| formula | symmetry | system | functional | result |
|---|---|---|---|---|
| Hg2MgO3 | Cmc2_1 | - | MS0 | theoretical band gap 0.00 eV |
| Mg2Ga2S5 | P-3m1 | ultrathin sheet, 2-layer-thick film | r2SCAN+D3(BJ) | cleavage energy 0.28 J/m² |
| Ti4ZnInN2 | P-6m2 | neutral titanium interstitial (Ti_i), 32-atom cell, chemical potentials of the pure elements | PBEsol | defect formation energy 0.82 eV |
| La7LuSi8O28 | P1 | - | PBEsol | bulk modulus 117 GPa |